{"compound": "Ga2O3 in the amorphous state", "system": "Ga atom (neighbours O at 1.86, 1.96, 1.97, 1.97 and 2.01 Å; nearest metal Ga at 3.04 Å; 4.2 Å from the defect) at an O vacancy holding one H (charge 0; as H on metal; the missing O was bonded to 4 Ga; nearest metals Ga at 1.7 Å, Ga at 2.2 Å, Ga at 2.2 Å, Ga at 2.3 Å and Ga at 3.4 Å)", "method": "HSE06 on r²SCAN geometries", "remark": "not checked against measurements; a learned potential made the glass; this method's Ga and In couplings were 30 to 70% too small in two measured radicals; the isotropic part lacks core polarization; this form is never the stable one in HSE06", "⁶⁹Ga isotropic hyperfine coupling constant [MHz]": 81.0, "smallest-magnitude principal component of the ⁶⁹Ga HFC tensor [MHz]": 78.0, "intermediate-magnitude principal value of the ⁶⁹Ga hyperfine tensor [MHz]": 79.0, "⁶⁹Ga hyperfine coupling Azz (largest-magnitude principal value) [MHz]": 86.0}
{"compound": "amorphous Ga-Zn mixed oxide with a molar Ga-to-Zn ratio of 1:1", "system": "Ga atom (neighbours O at 1.83, 1.84 and 1.85 Å; H at 1.66 Å; nearest metal Ga at 3.05 Å; 1.66 Å from the defect) at an O vacancy holding one H (charge 0; as H on metal; the missing O was bonded to 3 Ga; nearest metals Ga at 1.6 Å, Ga at 2.0 Å, Ga at 2.1 Å, Zn at 3.2 Å and Zn at 3.3 Å)", "method": "LAK on r²SCAN geometries", "remark": "not checked against measurements; a learned potential made the glass; it may ionize in a larger cell; the isotropic part lacks core polarization; this form is never the stable one in HSE06", "⁶⁹Ga isotropic hyperfine coupling constant [MHz]": 600, "smallest-magnitude principal component of the ⁶⁹Ga HFC tensor [MHz]": 564, "intermediate-magnitude principal value of the ⁶⁹Ga hyperfine tensor [MHz]": 566, "⁶⁹Ga hyperfine coupling Azz (largest-magnitude principal value) [MHz]": 671}
{"compound": "amorphous In-Ga-Zn-O (In:Ga:Zn = 3:1:1)", "system": "Ga atom (neighbours O at 1.85, 1.85 and 2.03 Å; nearest metal In at 3.17 Å; 3.23 Å from the defect) with the most spin in its sphere at an O vacancy holding one H (charge 0; as H on metal; the missing O was bonded to 2 In and 2 Zn; nearest metals Zn at 1.8 Å, In at 2.1 Å, Zn at 2.5 Å, In at 2.5 Å and Zn at 3.7 Å)", "method": "HSE06 on r²SCAN geometries", "remark": "not checked against measurements; a learned potential made the glass; it may ionize in a larger cell; this method's Ga and In couplings were 30 to 70% too small in two measured radicals; the isotropic part lacks core polarization; this form is never the stable one in HSE06", "⁶⁹Ga isotropic hyperfine coupling constant [MHz]": 3766, "smallest-magnitude principal component of the ⁶⁹Ga HFC tensor [MHz]": 3689, "intermediate-magnitude principal value of the ⁶⁹Ga hyperfine tensor [MHz]": 3689, "⁶⁹Ga hyperfine coupling Azz (largest-magnitude principal value) [MHz]": 3920}
{"compound": "amorphous In-Ga mixed oxide with a molar In-to-Ga ratio of 1:5", "system": "Ga atom (neighbours O at 1.79, 1.83, 1.85 and 1.90 Å; nearest metal Ga at 2.89 Å; 3.77 Å from the defect) at an O vacancy holding one H (charge 0; as H on metal; the missing O was bonded to 1 In and 2 Ga; nearest metals Ga at 1.7 Å, In at 1.9 Å, Ga at 2.3 Å, Ga at 3.3 Å and In at 3.4 Å)", "method": "DFT (r2SCAN)", "remark": "not checked against measurements; a learned potential made the glass; this method's Ga and In couplings were 30 to 70% too small in two measured radicals; the isotropic part lacks core polarization; this form is never the stable one in HSE06", "⁶⁹Ga isotropic hyperfine coupling constant [MHz]": 84.4, "smallest-magnitude principal component of the ⁶⁹Ga HFC tensor [MHz]": 80.9, "intermediate-magnitude principal value of the ⁶⁹Ga hyperfine tensor [MHz]": 81.8, "⁶⁹Ga hyperfine coupling Azz (largest-magnitude principal value) [MHz]": 90.4}
{"compound": "InGaZnO4 in the amorphous state", "system": "Ga atom (neighbours O at 1.79, 1.87 and 1.96 Å; nearest metal Zn at 2.92 Å; 3.05 Å from the defect) with the most spin in its sphere at an O vacancy holding one H (charge 0; as H on metal; the missing O was bonded to 3 In and 1 Zn; nearest metals Zn at 1.8 Å, In at 2.2 Å, In at 2.4 Å, In at 2.6 Å and Zn at 3.0 Å)", "method": "LAK on r²SCAN geometries", "remark": "not checked against measurements; a learned potential made the glass; it may ionize in a larger cell; the isotropic part lacks core polarization; this form is never the stable one in HSE06", "⁶⁹Ga isotropic hyperfine coupling constant [MHz]": 2742, "smallest-magnitude principal component of the ⁶⁹Ga HFC tensor [MHz]": 2665, "intermediate-magnitude principal value of the ⁶⁹Ga hyperfine tensor [MHz]": 2666, "⁶⁹Ga hyperfine coupling Azz (largest-magnitude principal value) [MHz]": 2894}
{"compound": "amorphous In-Ga-Zn-O (In:Ga:Zn = 1:4:1)", "system": "Ga atom (neighbours O at 1.87, 1.88, 2.00 and 2.17 Å; H at 1.68 Å; nearest metal Ga at 2.94 Å; 1.68 Å from the defect) at an O vacancy holding one H (charge 0; as H on metal; the missing O was bonded to 1 In, 1 Ga and 1 Zn; nearest metals In at 1.9 Å, Ga at 1.9 Å, Zn at 2.3 Å, Ga at 3.5 Å and Ga at 3.7 Å)", "method": "LAK on r²SCAN geometries", "remark": "not checked against measurements; a learned potential made the glass; it may ionize in a larger cell; the isotropic part lacks core polarization; this form is never the stable one in HSE06", "⁶⁹Ga isotropic hyperfine coupling constant [MHz]": 450, "smallest-magnitude principal component of the ⁶⁹Ga HFC tensor [MHz]": 432, "intermediate-magnitude principal value of the ⁶⁹Ga hyperfine tensor [MHz]": 433, "⁶⁹Ga hyperfine coupling Azz (largest-magnitude principal value) [MHz]": 485}
{"compound": "amorphous Ga-Zn mixed oxide with a molar Ga-to-Zn ratio of 2:1", "system": "Ga atom (neighbours O at 1.79, 1.90, 1.90 and 1.94 Å; nearest metal Ga at 3.09 Å; 4.75 Å from the defect) at an O vacancy (charge +1; the missing O was bonded to 2 Ga and 1 Zn; nearest metals Ga at 1.7 Å, Ga at 1.7 Å, Zn at 2.1 Å, Zn at 3.6 Å and Zn at 3.8 Å)", "method": "HSE06 on r²SCAN geometries", "remark": "not checked against measurements; a learned potential made the glass; this method's Ga and In couplings were 30 to 70% too small in two measured radicals; the isotropic part lacks core polarization; this form is never the stable one in HSE06", "⁶⁹Ga isotropic hyperfine coupling constant [MHz]": 22.8, "smallest-magnitude principal component of the ⁶⁹Ga HFC tensor [MHz]": 21.4, "intermediate-magnitude principal value of the ⁶⁹Ga hyperfine tensor [MHz]": 21.6, "⁶⁹Ga hyperfine coupling Azz (largest-magnitude principal value) [MHz]": 25.3}
{"compound": "amorphous Ga-Zn mixed oxide with a molar Ga-to-Zn ratio of 5:1", "system": "Ga atom (neighbours O at 1.86, 1.93 and 1.99 Å; nearest metal Ga at 2.94 Å; 3.07 Å from the defect) with the most spin in its sphere at an O vacancy holding one H (charge 0; as H on metal; the missing O was bonded to 2 Ga and 1 Zn; nearest metals Ga at 1.6 Å, Zn at 2.1 Å, Ga at 2.8 Å, Ga at 3.1 Å and Ga at 3.2 Å)", "method": "DFT (r2SCAN)", "remark": "not checked against measurements; a learned potential made the glass; this method's Ga and In couplings were 30 to 70% too small in two measured radicals; the isotropic part lacks core polarization; this form is never the stable one in HSE06", "⁶⁹Ga isotropic hyperfine coupling constant [MHz]": 3870, "smallest-magnitude principal component of the ⁶⁹Ga HFC tensor [MHz]": 3810, "intermediate-magnitude principal value of the ⁶⁹Ga hyperfine tensor [MHz]": 3813, "⁶⁹Ga hyperfine coupling Azz (largest-magnitude principal value) [MHz]": 3986}
{"compound": "amorphous In-Ga-Zn-O (In:Ga:Zn = 3:1:2)", "system": "Ga atom (neighbours O at 1.85, 1.94, 1.97, 1.99 and 2.04 Å; nearest metal Ga at 2.84 Å; 4.25 Å from the defect) at an O vacancy with one H 3.6 Å away (charge 0; as H on metal; the missing O was bonded to 3 In and 1 Ga; the metals nearest to the vacant site are Zn at 1.7 Å, Ga at 1.8 Å, In at 2.5 Å, Zn at 2.9 Å and Zn at 3.5 Å)", "method": "DFT (r2SCAN)", "remark": "not checked against measurements; a learned potential made the glass; this method's Ga and In couplings were 30 to 70% too small in two measured radicals; the isotropic part lacks core polarization; this form is never the stable one in HSE06", "⁶⁹Ga isotropic hyperfine coupling constant [MHz]": 51.9, "smallest-magnitude principal component of the ⁶⁹Ga HFC tensor [MHz]": 50.0, "intermediate-magnitude principal value of the ⁶⁹Ga hyperfine tensor [MHz]": 50.4, "⁶⁹Ga hyperfine coupling Azz (largest-magnitude principal value) [MHz]": 55.3}
{"compound": "amorphous In-Ga mixed oxide with a molar In-to-Ga ratio of 1:1", "system": "metal with the most spin at an O vacancy (charge +1)", "method": "DFT (r2SCAN)", "remark": "not checked against measurements; a learned potential made the glass; this method's Ga and In couplings were 30 to 70% too small in two measured radicals; the isotropic part lacks core polarization; such forms are almost never the stable ones; some sites may ionize in a larger cell; some sites aren't minima in HSE06", "mean signed A_iso of ⁶⁹Ga over 15 sites where that is Ga [MHz]": 1703, "isotropic ⁶⁹Ga hyperfine coupling, lowest of 15 sites where that is Ga [MHz]": 728, "most positive signed A_iso of ⁶⁹Ga among 15 sites where that is Ga [MHz]": 3431, "1σ dispersion of A_iso(⁶⁹Ga) among 15 sites where that is Ga [MHz]": 741, "isotropic ⁶⁹Ga hyperfine coupling (mean over the 12 sites where it's bonded to 3 O) [MHz]": 1790}